DFT-LDA gives B$_2$FeMn (space group Imm2) a V/N of 8.1 Å³/atom.